We ran r²SCAN+U on the (100) Al₄CoB₂O₁₀ surface (P2₁/c) (outermost layer a half-occupied layer of Co, subsurface O, from the bulk band edges) and found that its IP is 5.53 eV. When a Te-on-Bi antisite (TeBi) in Bi₂TeS₂ (R3m) (3a (0, 0, 0)) is calculated with HSE06, the (+/0) defect level above the top of the valence band is 1.16 eV and the (+/0) defect level below the bottom of the conduction band is 0.00 eV.